Computed values

- Ta on B's site in free-standing monolayer h-BN: hybrid DFT (HSE06) (remark: such sites, shapes and spins missed their lab check) net magnetic moment from spin at q = +2 0.0 μB, d(Ta–N) to the nearest neighbour at q = +2 1.85 Å, Bader charge on Ta (q = +2) 2.44 e, net magnetic moment from spin at q = +1 1 μB, d(Ta–N) to the nearest neighbour at q = +1 1.87 Å, Bader charge on Ta (q = +1) 2.08 e
- Mn-for-Si substitution at the (110) twin boundary of MnP-structure NiSi, 1.47 solute atoms/nm²: RPBE (remark: not checked against measurements) segregation energy relative to the equivalent site in bulk NiSi (negative if bound), most stable site -0.73 eV
- gas-phase dissociation As(OEt)⁻ → As + OEt⁻: ωB97M-V//ωB97X-D3(BJ) (remark: not checked against measurements) 0 K dissociation energy 2.02 eV
- hydroxylated (0001) surface of α-Al2O3 with a bridging OH density of 15.3 nm⁻², reaction O-H* + CoCp2 → O-Co(C5H5)* + CpH (first ligand exchange), 1.37 nm² surface cell: RPBE//r²SCAN+rVV10 (remark: r2SCAN+rVV10 missed its lab check on barriers; a higher saddle may lie on the way; a lower path may exist; a spin crossing wasn't calculated; its electronic state is in doubt; the path was followed in a higher electronic state) ΔE‡ (from the adsorbed state) 3.27 eV, saddle-point energy relative to the separated reactants 3.49 eV, E_a,rev (from adsorbed products) 0.72 eV
- amorphous InGaZnO4 cooled from the melt at 270 K/ps, O atom (bonded to 3 In; 3.49 Å from the defect) at interstitial H (charge -1; as a hydroxyl; nearest metals Ga at 2.3 Å, Ga at 2.8 Å, In at 3.3 Å, In at 3.3 Å and In at 3.6 Å): DFT (r2SCAN) (remark: not checked against measurements; a learned potential made the glass; metals trap two of the electrons, and in HSE06 such forms are almost never as stable as charge +1; without the cell's charged background, about 0.2 eV higher per unit of positive charge; with the core hole its sign may differ) O 1s BE shift (initial state only) vs. mean O BE of the defect-free film -0.72 eV, defect-induced initial-state shift in the O 1s binding energy of the same atom -0.14 eV
- restructured model of amorphous Si3N4 containing NH2 and NH, recoil ejection of Si(NH2) from the surface, recoil: 15.18 eV to whole Si(NH2), direction: outward normal, Si-N bonds to surface: 3, depth of group's Si below highest atom: 2.25 Å, cell: 1.16 nm², temperature: 0 K, one trajectory: r²SCAN molecular dynamics (remark: a learned potential made the glass) Si(NH2) displacement along the outward normal at t = 6.63 fs 0.520 Å, Si(NH2) displacement along the outward normal at t = 14.79 fs 1.06 Å, Si(NH2) displacement along the outward normal at t = 24.56 fs 1.51 Å, Si(NH2) displacement along the outward normal at t = 43.01 fs 2.02 Å, Si(NH2) displacement along the outward normal at t = 70.24 fs 2.52 Å, Si(NH2) displacement along the outward normal at t = 97.23 fs 3.02 Å
- amorphous In-Ga-Zn oxide (In:Ga:Zn = 1:3:6), Zn atom (bonded to 5 O at 1.96 to 2.16 Å), defect-free, quenched sample 2: r²SCAN with semicore states (remark: such values missed their lab check; a learned potential made the glass; the sign means little, as η is near 1) electric quadrupole interaction constant C_Q(⁶⁷Zn) 4.2 MHz
- conversion of adsorbed HCOOH and adsorbed fluorine into adsorbed HCOO and adsorbed HF on Mo(321): harmonic transition-state theory on rev-vdW-DF2 (remark: this method missed its lab check on barriers) log10(k_f/s⁻¹) at 200 °C, per site at unit coverages 5.8, log10(k_f/s⁻¹) at 300 °C, per site at unit coverages 6.9, log10(k_f/s⁻¹) at 400 °C, per site at unit coverages 7.7, log10(k_rev/s⁻¹) at 300 °C, per site at unit coverages 11.8